First-principles data

DFT-PBE gives tetragonal Li2PtF6 (lithium hexafluoroplatinate(IV)) (P4_2/mnm, tetragonal) (under biaxial strain of +2% in the (001) plane) (remark: doubtful) a harmonic mean of the directional hole effective masses of 7.569 m₀.
AM05 gives GaAs (gallium monoarsenide) (ε_biax = -3% in the (001) plane, all other strains zero) a harmonic mean of the directional hole effective masses of 0.070 m₀. When unstrained GaAs (F-43m) is measured, the hole mass is 0.45 m_e (valence band mass).
DFT-r2SCAN gives rhombohedral Ta2LiKO6 (R3, rhombohedral) (remark: doubtful) a harmonic mean of the directional hole effective masses of 1.855 m₀.
GLLB-SC gives rhombohedral InLiPI (R3m, rhombohedral) (pressurized to 0.5 GPa) (remark: doubtful) a harmonic mean of the directional hole effective masses of 0.414 m₀.
rSCAN predicts that monoclinic Ge4S2SeTe (Pm, monoclinic) (under biaxial strain of +2% in the (001) plane) has a harmonic mean of the directional hole effective masses of 0.793 m₀.
DFT (LDA) gives tetragonal Zr3HfO8 (P-4m2, tetragonal) (remark: doubtful) a harmonic mean of the directional hole effective masses of 1.215 m₀.
DFT-PBE gives LaSc2BO6 (R32) a harmonic mean of the directional hole effective masses of 1.661 m₀.
DFT-PBEsol predicts that trigonal YGa3In2N6 (P3m1, trigonal) has a harmonic mean of the directional hole effective masses of 0.362 m₀.
DFT-PBEsol predicts that trigonal Al5Y2BN8 (P3m1, trigonal) has a harmonic mean of the directional hole effective masses of 0.872 m₀.
DFT-PBE predicts that a sheet of ScFeCl6 (-1% biaxial strain in its plane) (remark: doubtful) has a harmonic mean of the directional hole effective masses of 4.091 m₀.
DFT-PBE predicts that rhombohedral GaBP2 (R3m, rhombohedral) (under biaxial strain of -0.8% in the (0001) plane) has a harmonic mean of the directional hole effective masses of 0.264 m₀, a strain energy per atom of 1.551 meV per atom and an average of the two in-plane principal stresses (tension taken as positive) of -1.909 GPa.
GFN1-xTB (tight binding) predicts that 4H-SiC (P63mc) (+1.6% biaxial strain in the (11-20) plane, other dimensions held) has a harmonic mean of the directional hole effective masses of 0.991 m₀, a strain energy per atom of 8.869 meV per atom and an average of the two in-plane principal stresses (tension taken as positive) of 7.630 GPa. In the lab, unstrained SiC (4H, P63mc) shows a hole mass of 1 m_e (density-of-states).
PW91 gives Sc4InGaN6 (Pm) (remark: doubtful) a harmonic mean of the directional hole effective masses of 0.590 m₀.
DFT-PBEsol gives PbNb2O6 (R3) (+1% biaxial strain in the (0001) plane) (remark: doubtful) a harmonic mean of the directional hole effective masses of 2.208 m₀.
DFT-PBE gives orthorhombic PbHfO3 (lead hafnium oxide) (Pbam, orthorhombic) (+1% [010] uniaxial strain) (remark: doubtful) a harmonic mean of the directional hole effective masses of 0.703 m₀.
AM05 gives tetragonal lead(II) titanate (P4mm, tetragonal) (remark: doubtful: it relaxed to a cell whose proportions differ from the given one's by over 8%) a harmonic mean of the directional hole effective masses of 0.524 m₀.
DFT-PBEsol gives rhombohedral GaInMg3O6 (R3m, rhombohedral) (remark: doubtful) a harmonic mean of the directional hole effective masses of 2.198 m₀.
DFT-r2SCAN gives rhombohedral AlNi2Ti2P (R3m, rhombohedral) a harmonic mean of the directional hole effective masses of 0.818 m₀.
DFT-PBE predicts that a sheet of AlN has a harmonic mean of the directional hole effective masses of 1.501 m₀.
PBE+D3(BJ) predicts that orthorhombic MoW3Se8 (Imm2, orthorhombic) (under biaxial strain of -3% in the (010) plane) has a harmonic mean of the directional hole effective masses of 0.605 m₀, a strain energy per atom of 27.70 meV per atom and an average of the two in-plane principal stresses (tension taken as positive) of -7.769 GPa.
optB88-vdW predicts that monoclinic BiScCaTe2Se2 (P2/m, monoclinic) (in the unit cell of CaYScTe2Se2) has a harmonic mean of the directional hole effective masses of 0.451 m₀.
DFT-PBE gives cubic perovskite yttrium monoaluminate (pressurized to 2.5 GPa) a harmonic mean of the directional hole effective masses of 0.741 m₀.
vdW-DF predicts that trigonal Ga4Se3S (P3m1, trigonal) ([11-20], [0001] shear strain component = +1.8%) has a harmonic mean of the directional hole effective masses of 0.270 m₀.
DFT-r2SCAN gives rhombohedral C3Si2 (R3m, rhombohedral) (under biaxial strain of +0.5% in the (0001) plane) a harmonic mean of the directional hole effective masses of 0.599 m₀.
GLLB-SC gives a sheet of Bi2ScSbSe2Te4 (+3% biaxial strain in its plane) a harmonic mean of the directional hole effective masses of 1.087 m₀.
revPBE predicts that clinoenstatite-type magnesium metagermanate (+4.5% [001] uniaxial strain) has a harmonic mean of the directional hole effective masses of 2.286 m₀.
DFT (LDA) predicts that Ga2AlN3 (P3m1) has a harmonic mean of the directional hole effective masses of 0.625 m₀.
DFT (LDA) predicts that rhombohedral HfAl2MgO6 (R32, rhombohedral) has a harmonic mean of the directional hole effective masses of 0.817 m₀.
DFT-PBEsol gives rhombohedral AlInZn3O6 (R3m, rhombohedral) a harmonic mean of the directional hole effective masses of 1.065 m₀.
rSCAN gives cubic Zr2SrBaO6 (Fm-3m, cubic) (remark: doubtful) a harmonic mean of the directional hole effective masses of 1.242 m₀.
PBE+D3(BJ) predicts that trigonal Sn4S7Se (P3m1, trigonal) (+1.5% [0001] uniaxial strain) has a harmonic mean of the directional hole effective masses of 0.522 m₀, a strain energy per atom of 0.367 meV per atom and a σ_uniaxial (tensile > 0) of 0.394 GPa.
TASK predicts that tetragonal SiGe5N8 (I-4, tetragonal) (remark: doubtful) has a harmonic mean of the directional hole effective masses of 1.393 m₀.